Calculated properties

Crystal, Space group, Theory, Remark, Result
Ga4Al2As5Sb, P3m1, GGA-PBEsol, -, elastic constant C44 30.16 GPa; Poisson's ratio (Hill average) 0.263; Vickers hardness (empirical estimate) 5.532 GPa; longitudinal speed of sound in a polycrystal 4.851 km/s; transverse speed of sound in a polycrystal 2.753 km/s; elastic Debye temperature 317.1 K
Ni-Ag-Al compound Ni4AgAl5, P4/mmm, PET-OMat-S (machine-learned potential), -, elastic constant C44 82.24 GPa; Poisson's ratio (Hill average) 0.319; longitudinal speed of sound in a polycrystal 5.930 km/s; transverse speed of sound in a polycrystal 3.058 km/s; elastic Debye temperature 434.6 K
KRb3SeSO6, P3m1, GGA-PBEsol, -, elastic constant C44 7.25 GPa; highest zone-centre vibration of the computed cell 932.1 cm⁻¹; Poisson's ratio (Hill average) 0.319; longitudinal speed of sound in a polycrystal 3.431 km/s; transverse speed of sound in a polycrystal 1.768 km/s; elastic Debye temperature 217.3 K
Sc2SnSb, R-3m, SevenNet-0 (machine-learned potential), doubtful: it relaxed to a cell whose proportions differ from the given one's by over 8%, elastic constant C44 31.55 GPa; Poisson's ratio (Hill average) 0.402; longitudinal speed of sound in a polycrystal 3.803 km/s; transverse speed of sound in a polycrystal 1.540 km/s; elastic Debye temperature 177.0 K
zinc aluminum tin oxide ZnAl2SnO6, P-3m1, MACE-MPA-0+D3(BJ) (machine-learned potential), -, elastic constant C44 51.84 GPa; Poisson's ratio (Hill average) 0.292
V-Pt-Ag compound VPt2Ag, P4/mmm, PET-OMat-S (machine-learned potential), -, elastic constant C44 73.66 GPa; Poisson's ratio (Hill average) 0.320; longitudinal speed of sound in a polycrystal 4.191 km/s; transverse speed of sound in a polycrystal 2.155 km/s; elastic Debye temperature 288.8 K
lanthanum palladium copper germanide La2PdCuGe2, P-6m2, SevenNet-0 (machine-learned potential), -, elastic constant C44 18.39 GPa; Poisson's ratio (Hill average) 0.382; longitudinal speed of sound in a polycrystal 3.730 km/s; transverse speed of sound in a polycrystal 1.628 km/s; elastic Debye temperature 193.5 K
gold indium antimonide AuInSb, P4/nmm, MACE-MPA-0 (machine-learned potential), -, elastic constant C44 0.61 GPa; Poisson's ratio (Hill average) 0.462
Ti-Mo-Al compound TiMoAl, P63/mmc, PET-MAD-S 1.6 (machine-learned potential), -, elastic constant C44 43.64 GPa; Poisson's ratio (Hill average) 0.294; longitudinal speed of sound in a polycrystal 6.442 km/s; transverse speed of sound in a polycrystal 3.481 km/s; elastic Debye temperature 462.9 K
LaRu2GeAs, I4mm, PET-OMat-S (machine-learned potential), -, elastic constant C44 65.80 GPa; Poisson's ratio (Hill average) 0.259; longitudinal speed of sound in a polycrystal 4.876 km/s; transverse speed of sound in a polycrystal 2.781 km/s; elastic Debye temperature 345.0 K
La-Ga-Al compound LaGa3Al4, P4/mmm, PET-OMat-S (machine-learned potential), -, elastic constant C44 37.02 GPa; Poisson's ratio (Hill average) 0.337; longitudinal speed of sound in a polycrystal 4.650 km/s; transverse speed of sound in a polycrystal 2.304 km/s; elastic Debye temperature 282.3 K
Hg4Zn3Se2Te5, R3m, Stillinger-Weber (force field), -, elastic constant C44 16.71 GPa; Poisson's ratio (Hill average) 0.340; longitudinal speed of sound in a polycrystal 3.179 km/s; transverse speed of sound in a polycrystal 1.565 km/s; elastic Debye temperature 169.1 K